Simulation summary

According to r²SCAN+rVV10 with HSE06 band edges, tetragonal AuBr (001) on a hexagonal CaIn2P2 (10-10) substrate has a valence band offset ΔEv (positive if lower in CaIn2P2) of -0.92 eV and a conduction band offset ΔEc (positive if lower in CaIn2P2) of 0.44 eV.
According to r²SCAN+rVV10 with HSE06 band edges, the IrTe2–single-layer arsenene interface (remark: this method failed a lab check: a barrier's change between two contacts, against spectra) has an electron barrier height of 0.961 eV and a hole barrier height of 1.143 eV.
According to r²SCAN with HSE06 band edges, ZrBi on Ge(001) (remark: this method failed its lab check) has an electron barrier height of 0.28 eV and a hole barrier height of 0.37 eV.
According to r²SCAN+rVV10, monolayer GaS on Ru(10-11) has an unrelaxed work of separation W_sep of 1.258 J/m2, an interface distance d of 2.066 angstrom, a contact work function of 5.076 eV and a vacuum level (VL) shift due to the added sheet of -0.687 eV.